Calculated properties

rhombohedral KBH4 (R3m, No. 160) (NM calculation) was studied in r2SCAN, where its rigidity modulus equals 3.5 GPa and its modulus of elasticity in tension equals 9.6 GPa.

Within r2SCAN, orthorhombic RbHClF (Pmc21, No. 26) is found to have a rigidity modulus of 6.2 GPa and a modulus of elasticity in tension of 16.4 GPa.

orthorhombic WNiSi (Cmcm, No. 63) was studied in r2SCAN, where its rigidity modulus equals 156 GPa and its modulus of elasticity in tension equals 398 GPa.

Within r2SCAN+rVV10, NaPaXe2Br6 (Fm-3m) is found to have a rigidity modulus of 5.6 GPa and a modulus of elasticity in tension of 14.8 GPa.

cubic CaYCd2 (Fm-3m, No. 225) was studied in r2SCAN, where its rigidity modulus equals 26.2 GPa and its modulus of elasticity in tension equals 66.7 GPa.

Within r2SCAN+rVV10, orthorhombic BaCuF4 (Cmc21, No. 36) is found to have a rigidity modulus of 28 GPa and a modulus of elasticity in tension of 74 GPa.

orthorhombic Cu2BeF6 (Pnma, No. 62) was studied in PBEsol, where its rigidity modulus equals 17 GPa and its modulus of elasticity in tension equals 42 GPa.

Within r2SCAN+U, rhombohedral YAc2CoO6 (R-3, No. 148) is found to have a rigidity modulus of 38 GPa and a modulus of elasticity in tension of 105 GPa.

Na2HgTiO4 (P2/c) was studied in r2SCAN, where its rigidity modulus equals 45 GPa and its modulus of elasticity in tension equals 113 GPa.

Within r2SCAN, tetragonal Na5Li4Ta3S12 (I-42m, No. 121) is found to have a rigidity modulus of 7.6 GPa and a modulus of elasticity in tension of 21 GPa.

Within vdW-DF-cx, monoclinic Tl2(OH)Cl (P21/m, No. 11) is found to have a rigidity modulus of 5.3 GPa and a modulus of elasticity in tension of 14.6 GPa.

BaH2SI2 (Pnma) was studied in r2SCAN+rVV10, where its rigidity modulus equals 8 GPa and its modulus of elasticity in tension equals 21 GPa.

LiLuS2 (I41/amd) was studied in r2SCAN, where its rigidity modulus equals 44.4 GPa and its modulus of elasticity in tension equals 107 GPa.

monoclinic Na2PbO3 (C2/m, No. 12) was studied in r2SCAN, where its rigidity modulus equals 49 GPa and its modulus of elasticity in tension equals 121 GPa.

Within r2SCAN, monoclinic Na3TaO4 (P2/c, No. 13) is found to have a rigidity modulus of 52 GPa and a modulus of elasticity in tension of 129 GPa.

Within r2SCAN+rVV10, cubic ZrO2 is found to have a rigidity modulus of 117 GPa and a modulus of elasticity in tension of 306 GPa. As measured, ZrO2 (Fm-3m) has a Young's modulus of 200 GPa (cubic, ceramic, 293 K). As measured, ZrO2 (monoclinic, P21/c) has a shear modulus of 96.5 GPa.

Within r2SCAN, monoclinic NaTi3N4 (C2/m, No. 12) is found to have a rigidity modulus of 168 GPa and a modulus of elasticity in tension of 399 GPa.

Within r2SCAN+rVV10, orthorhombic RbInSBr2 (Cmce, No. 64) is found to have a rigidity modulus of 6.6 GPa and a modulus of elasticity in tension of 17.5 GPa.

Within PBEsol, orthorhombic NaPd3Si2 (Imma, No. 74) is found to have a rigidity modulus of 54 GPa and a modulus of elasticity in tension of 141 GPa.

Within r2SCAN, tetragonal HgAu2O4 (I41/a, No. 88) is found to have a rigidity modulus of 37 GPa and a modulus of elasticity in tension of 99 GPa.

rhombohedral Mg2Pd5HgPb2 (R3m, No. 160) was studied in r2SCAN, where its rigidity modulus equals 21.3 GPa and its modulus of elasticity in tension equals 59.9 GPa.

Within r2SCAN, CaDyS2 (Fd-3m) is found to have a rigidity modulus of 53 GPa and a modulus of elasticity in tension of 131 GPa.

Within r2SCAN, tetragonal NaGaSe2 (I-42d, No. 122) is found to have a rigidity modulus of 9.4 GPa and a modulus of elasticity in tension of 25.7 GPa.

Within r2SCAN, monoclinic NaCaTi2VSiO10 (C2, No. 5) is found to have a rigidity modulus of 55.7 GPa and a modulus of elasticity in tension of 140 GPa.

Within r2SCAN+U, trigonal ScAlMoO6 (P321, No. 150) is found to have a rigidity modulus of 91 GPa and a modulus of elasticity in tension of 236 GPa.

trigonal Pa2CN2 (P-3m1, No. 164) was studied in r2SCAN, where its rigidity modulus equals 94 GPa and its modulus of elasticity in tension equals 246 GPa.

Within r2SCAN, orthorhombic BaH2SeI2 (Pnma, No. 62) is found to have a rigidity modulus of 7 GPa and a modulus of elasticity in tension of 18 GPa.

Within r2SCAN, Mg2NCl (I-42d) is found to have a rigidity modulus of 27.3 GPa and a modulus of elasticity in tension of 71.5 GPa.

Within r2SCAN, KAlGeO4 (I-4) is found to have a rigidity modulus of 22.5 GPa and a modulus of elasticity in tension of 59 GPa.

Within r2SCAN, Ba4ZnSn2WO12 (P4/mmm) is found to have a rigidity modulus of 83 GPa and a modulus of elasticity in tension of 209 GPa.

hexagonal La2O3 (P-3m1) was studied in r2SCAN, where its rigidity modulus equals 43 GPa and its modulus of elasticity in tension equals 115 GPa.

Within r2SCAN, ilmenite-type ZnSiO3 is found to have a rigidity modulus of 77 GPa and a modulus of elasticity in tension of 206 GPa.